DFT results

When the reaction SnHCl3(g) + e⁻ → SnHCl2⁻(g) + Cl(g) is calculated with CCSD(T)//ωB97X-D3(BJ) (remark: not checked against measurements), the thermochemical reaction threshold ΔE(0 K) is 0.48 eV.
When an O atom (bonded to 1 In and 2 Ga; 3.10 Å from the defect) at an O vacancy (charge 0; the missing O was bonded to 1 In, 1 Ga and 1 Zn; nearest metals Ga at 1.4 Å, Zn at 1.6 Å, In at 2.4 Å, Ga at 3.1 Å and In at 3.4 Å) in amorphous indium gallium zinc oxide with an atomic ratio of In:Ga:Zn = 1:3:2 is calculated with HSE06 on r2SCAN geometries (remark: such values missed their lab check; a learned potential made the glass), the ¹⁷O quadrupolar coupling constant C_Q is 5.38 MHz.